First-principles data

gaseous Mo(NtBu)H2, name: (tert-butylimido)dihydridomolybdenum by ωB97X-D3(BJ) → Hirshfeld atomic charge of Mo 0.51 e, sum of Hirshfeld atomic charges over the N-t-Bu ligand -0.12 e, charge from Hirshfeld population analysis on each terminal H bound to the central Mo -0.20 e, Hirshfeld spin population ρ_spin(Mo) 2.06, Hirshfeld spin population on the NtBu ligand -0.09, integrated spin density per monoatomic H ligand of the central Mo (Hirshfeld partitioning) 0.01
regular Al-O bonding site near the all-amorphous interface of Al2O3 on InGa3Zn2O8, 0.1 Å into the amorphous InGa3Zn2O8 from interface 1, total charge 0, reaction: among the atoms of Al-O + H2, a step that breaks In-O and H-H and forms In-H, Zn-O and O-H by r2SCAN meta-GGA (remark: one path at one site in one model; not checked against measurements) → initial-state energy relative to the isolated neutral site and gas-phase H2 1.25 eV, final-state energy, EFS, with the bare neutral site and H2 in the gas phase as the energy zero 2.17 eV
the reaction dmbd* → CH3C(CH)C(CH2)CH3* + H* on Ru(10-11), dmbd: 2,3-dimethylbutadiene by rev-vdW-DF2 (remark: this method missed its lab check) → activation energy (Ea) relative to the adsorbed reactant state 0.31 eV, TS energy vs. gas-phase reactant -2.44 eV
a-Al2O3 with a surface OH coverage of 7.2 per nm², reaction CF3C2H4SH → C3H4F3S* + H* (by S-H scission), 1.11 nm² slab cell, gas phase at 10 Pa by transition-state theory on r2SCAN+rVV10 (remark: this method missed its lab check on sticking probabilities; a lower path may exist; one patch of a glass that a learned potential made; the slab has a lower form; with estimated vibrations) → log10 of the attempt frequency for reaction from the adsorbed state in s⁻¹ at 250 °C 12.0, log10 of the surface reaction rate constant relative to the adsorbed state, k in s⁻¹, T = 250 °C 3.4
gaseous AlH2(CH3), 10 Pa in 100 Pa of N2 by unimolecular rate theory on r2SCAN-D4//PBE0-D3(BJ) (remark: the same calculation in ωB97M-V missed its lab check on main-group rates) → base-10 logarithm of the total one-step unimolecular dissociation rate in s⁻¹ at 100 °C -24.3, base-10 logarithm of the total one-step unimolecular dissociation rate in s⁻¹ at 200 °C -16.3, base-10 logarithm of the total one-step unimolecular dissociation rate in s⁻¹ at 300 °C -11.1, base-10 logarithm of the total one-step unimolecular dissociation rate in s⁻¹ at 400 °C -7.5, temperature at which the overall one-step unimolecular dissociation rate reaches 0.01 s⁻¹ 635 °C
β-silicon nitride, silicon-site hafnium, lowest-energy configuration for each charge state by r2SCAN meta-GGA (remark: not checked against measurements) → relaxation volume of the defect with charge 0 12.2 Å^3, slope of the defect formation energy versus biaxial strain in the (001) plane (tensile positive) for charge state 0 -250 meV/%, minimum ∂E_form/∂ε over orientations, uniaxial tension along [100] with lateral relaxation, charge state 0 -122 meV/%, maximum ∂E_form/∂ε over orientations, uniaxial tension along [100] with lateral relaxation, charge state 0 -47 meV/%
a-InGaZnO4 with a surface OH coverage of 6.9 per nm², reaction C4H9S* + H* → BuSH at a full inhibitor layer of butanethiol (bound by BuSH + OH* → C4H9S* + H2O; 5.2 per nm²), lateral cell area: 1.16 nm² by transition-state theory on HSE06-D3(BJ)//r2SCAN+rVV10 (remark: r2SCAN+rVV10 missed its lab check on layers' densities and losses; one patch of a glass that a learned potential made; the slab has a lower form) → Arrhenius activation energy for the forward reaction (250 °C) 1.30 eV, log10 k_fwd (k_fwd in s⁻¹) at 250 °C 0.4, log kb (base 10, backward reaction, s⁻¹) at 250 °C 11.9, Arrhenius activation energy of the gaseous product's desorption step, 250 °C 0.85 eV, log10[k_des(product) (s⁻¹)] at 250 °C 9.7
the gas-phase dissociation PH2(NH2)⁺ → PH2 + NH2⁺ by ωB97M-V//ωB97X-D3(BJ) (remark: not checked against measurements) → D(0 K) 5.84 eV
gaseous H2Se, name: hydrogen selenide by CCSD(T)//ωB97X-D3(BJ) → VIE 9.80 eV
monoclinic HfO2 in P21/c, interstitial Hf, net spin 0 μB at charge +4 and 1 μB at charge +3 by HSE06 hybrid DFT (remark: an unsure charge correction; such energies were too low in their lab check) → vertical PL energy, conduction band electron captured by the defect at q = +4 1.62 eV, vertical photoionisation energy for electron release from charge state +3 3.30 eV
Zn–S bond cleavage on electron attachment to gas-phase ZnS giving S⁻ and neutral Zn by CCSD(T)//ωB97X-D3(BJ) (remark: not checked against measurements) → thermodynamic threshold (T = 0 K) -0.61 eV
Zr5CuBi3 in P63/mcm, r2SCAN structure by PBEsol + Boltzmann transport with a constant mean free path (remark: not checked against measurements) → transverse ordinary magnetoresistance Δρ/ρ0 (three-axis mean, B × mean free path = 100 T·nm) 3.2 %, transverse ordinary magnetoresistance Δρ/ρ0 (three-axis mean, B × mean free path = 1000 T·nm) 58 %, longitudinal orbital MR (three-axis average, field × mean free path = 100 T nm) 1.5 %, longitudinal orbital MR (three-axis average, field × mean free path = 1000 T nm) 21 %
dissociation of ReBr2 into ReBr and Br in the gas phase by PBE0-D3(BJ)//ωB97X-D3(BJ) (remark: not checked against measurements; a ground state's spin is unsure) → energy required to break the bond at T = 0 K 4.12 eV
CoAl (cobalt aluminide) in Pm-3m, cubic, randomly distributed substitutional Co on Al sites, defect site fraction 11.8/100 overall, 24% on Al sites, spin-polarized with FM initial guess by DFT (PBEsol) → minimum interatomic distance r_min for Al-Al pairs 2.77 angstrom, shortest Al–Co distance 2.38 angstrom, minimum interatomic distance r_min for Co-Co pairs 2.35 angstrom
non-crystalline SiO2 with 4.1 OH nm⁻², on which O-H* + MoO2Br2 → O-MoO2Br* + HBr has taken place, reaction MoO2Br* + H2 → MoHOBr(OH)*, lateral cell area: 1.45 nm² by rev-vdW-DF2//r2SCAN+rVV10 (remark: not checked against measurements; a lower path may exist; one patch of a glass that a learned potential made; the slab has a lower form) → barrier height measured from the adsorbed state 1.52 eV, transition-state energy relative to the separated reactants 1.37 eV
decomposition of adsorbed CHC to adsorbed CH and adsorbed atomic carbon on the Pt(111) surface by optB88-vdW//rev-vdW-DF2 (remark: not checked against measurements) → ΔEr (each adsorbed species calculated separately) -0.84 eV
clean Mo(110) vs. amorphous SiO2 with 4.1 OH/nm², initial uptake of Mo(CO)6 after the inhibitor methanesulfonic acid (100 Pa; a layer with a one-molecule gap in each cell wherever it stays), precursor partial pressure 10 Pa by transition-state theory on rev-vdW-DF2//r2SCAN+rVV10 (no better than guessing on published processes) (remark: this method missed its lab check on sticking probabilities; first steps on ideal surfaces, not a film's selectivity; one patch of a glass that a learned potential made; the slab has a lower form; this approach missed its lab check on selectivity; uptake on Mo(110) may be too low) → log10 uptake rate on Mo(110) minus log10 uptake rate on SiO2 at 150 °C -3.2
perovskite (SrTiO3)_4 containing 1 substitutional Ba at Sr positions, (001) film at -3% biaxial strain, space group Cmm2, pseudocubic axes a ≤ b by DFT (PBEsol) (remark: not checked against measurements; for one orientation of the dopants; the cell is polar, so this may be a frozen ferroelectric's response; omits the quantum motion that keeps real SrTiO3 non-polar; includes local shifts around the defects) → ionic polarization calculated from formal charges 27.2 μC cm⁻²
SiH2I2(ads) → SiHI2(ads) + H(ads) on Si-terminated IrSi(011) (axes b < a < c) by optB88-vdW//rev-vdW-DF2 (remark: not checked against measurements) → ΔEr (each adsorbed species calculated separately) -1.51 eV
amorphous indium zinc oxide with an atomic In:Zn ratio of 1:2, O atom (bonded to 1 In and 3 Zn; 2.64 Å from the defect) at interstitial H (charge +1; as a hydroxyl; nearest metals Zn at 2.5 Å, In at 2.5 Å, In at 2.7 Å, In at 2.7 Å and In at 2.8 Å) by r2SCAN meta-GGA (remark: not checked against measurements; a learned potential made the glass; without the cell's charged background, about 0.2 eV higher per unit of positive charge; with the core hole its sign may differ) → initial-state ΔBE(O 1s) vs. the O mean in the defect-free film 0.27 eV, change in the atom's initial-state O 1s binding energy on introducing the defect 0.07 eV
pristine NiSi(010) in the Pnma setting with b as the smallest lattice parameter, surface Si atom (bonded to 6 Ni, and to Si of the adsorbate; 1.4 Å below the adsorbate-free surface's top heavy atom) beside reacted SiH2 (split into SiH (on Ni and Si) and H (on Ni)), surface coverage 0.89 nm⁻² by RPBE ΔSCF on r2SCAN+rVV10 geometries (remark: its lab check passed, but had no case like this; the thin slab distorts; the surface is metastable, as it has a lower form; other products may be lower) → Si 2p3/2 core-level binding energy relative to EF (calibrated against one experimental peak) 99.54 eV, Si 2p3/2 BE shift from the substrate signal -0.14 eV
gaseous SiH(NCO)⁻, doublet, anion of: hydrido(isocyanato)silicon by ωB97X-D3(BJ) → vibrational zero-point energy 0.522 eV, smallest harmonic wavenumber 90 cm⁻¹, harmonic wavenumber of the highest-frequency mode 2350 cm⁻¹
amorphous WO3 with 4.1 OH/nm² (model of the native oxide on W), Mo(C6H6)2 adsorbed, 1.46 nm² slab cell, gas phase at 10 Pa by transition-state theory on optB88-vdW//r2SCAN+rVV10 (remark: not checked against measurements; a structure isn't fully relaxed; an electron probably moves on adsorption; may be too low, as electrons probably enter the slab's coarsely sampled conduction band; one patch of a glass that a learned potential made; the adsorbed molecule is an ion) → log10 θeq of the intact molecule at 250 °C, neglecting reactions 0.0
aqueous conversion of [Hg(C2H5NO2)(OH)]⁺ (distorted T-shaped, singlet, ligand bound by 1 amine N and 1 carboxyl O, protonated at carboxyl O) to [Hg(C2H5NO2)(OH)]⁺ (linear, singlet, ligand bound by 1 carboxyl O, protonated at amine N), ligand, in any protonation state: glycinate by r2SCAN-D4/SMD//B3LYP-D4 with no outer waters (remark: not checked against measurements) → standard-state Gibbs free energy change (25 °C) -4.3 kJ/mol